Ba₂PtH₆ [Cmce, no. 64]
functional: PET-MAD corrected by r²SCAN, by classical dynamics
H diffusion activation energy Ea (2% of H sites vacant, MD with a DFT-corrected MLIP): 0.26 eV